{"formula": "AuPd3Pt8", "sg": "C2/m", "xc": "PBEsol", "mean bond length at the Pd site for 12-fold coordination [Å]": 2.771, "mean bond length at the Au site for 12-fold coordination [Å]": 2.779}